First-principles data

DFT-r2SCAN run on V_O + 2 H near the a-HfO₂/a-InGa₃Zn₂O₈ interface, 1.0 Å deep in a-HfO₂, measured from interface 1 (remark: one site in one model; one charge is only metastable; the same calculation in HSE06 missed its lab check) finished: transition level above valence band of amorphous InGa3Zn2O8 (+2/0) = 2.66 eV
DFT-r2SCAN run on an O vacancy near the interface of amorphous Al2O3 on amorphous InGa3Zn2O8, 2.6 Å into the amorphous InGa3Zn2O8 from interface 1, at a site bonded to 1 Ga + 2 Zn (remark: one site in one model; one charge is only metastable; the glass itself may hold the carrier; includes a wider rearrangement of the stack; not converged with the cell's size; a lower structure may be missing; the same calculation in HSE06 missed its lab check) finished: transition level above valence band of amorphous InGa3Zn2O8 (+2/+1) = 2.27 eV, transition level above valence band of amorphous InGa3Zn2O8 (+2/0) = 1.74 eV